Calculated properties

m-HfO$_{2}$, Ba-vacancy pair (Ba$_{\mathrm{Hf}}$–V$_{\mathrm{O}}$), charge 0, on the O site with 3 Hf at 2.04 to 2.14 Å, atom: Hf with 6 O at 2.01 to 2.15 Å, 2.3 Å from the defect
functional: PBEsol ΔSCF on r2SCAN geometries
remark: such values missed their lab check, which had only other elements; the frozen core may make Hf's shifts 10 to 20% too large
Hf 4f core-level shift relative to the perfect crystal: 0.29 eV